Simulation summary

PbSi$_3$C$_3$Sn in Pm, -1% biaxial strain in the (001) plane | DFT-r2SCAN | D(E) averaged from about 0.2 eV below to about 0.2 eV above E$_F$ 0.291 states/eV per atom | strain energy per atom 2.618 meV per atom | average of the two in-plane principal stresses (tension taken as positive) -2.602 GPa
InB$_3$As$_2$SbP in Pm | DFT-r2SCAN | D(E) averaged from about 0.2 eV below to about 0.2 eV above E$_F$ 0.211 states/eV per atom